formula, symmetry, theory, result
CoIr4Rh2Ru, P2/m, r2SCAN, resistivity times mean free path along worst axis 11.1 ×10⁻¹⁶ Ω m²
Fe3Ni, I4/mmm, r2SCAN, states at the Fermi level 0.74 per eV per atom